First-principles data

With DFT (PBEsol), we obtain for a Na dopant on a B site in c-boron arsenide (charge -2, Na relaxed off the site, like an interstitial beside a vacancy) (remark: from a small supercell, whose images affect the defect strongly; rough, as a distortion around the defect is nearly unstable) a minimum principal value of the onsite force-constant tensor Φii of the sodium atom of 5.6 eV/Å², an intermediate principal on-site spring constant k_mid of sodium of 13.7 eV/Å² and a Na self-force constant along the stiffest principal axis of 13.7 eV/Å².